First-principles data

According to r²SCAN, Mg2Ni5ZnB (I4/mmm) has a volume per atom of 11.6 A^3/atom. At the r2SCAN+rVV10 level, Se$_{8}$IBr (P1) shows a magnetization M of 0.00 μB per atom.